DFT results

Q: What does r²SCAN give for In$_{2}$Se (C2/m, No. 12) (with the lattice vectors of In$_{2}$Te)?
A: The density of electronic states g(E) within roughly 0.2 eV on either side of the Fermi level is 0.200 states/eV per atom.

Q: What does vdW-DF3-opt2 give for AuAs (I4/mmm, No. 139) (with the lattice vectors of AuSb)?
A: The density of electronic states g(E) within roughly 0.2 eV on either side of the Fermi level is 0.526 states/eV per atom and the avg. Fermi velocity v$_{F}$ is 7.936 10⁵ m/s.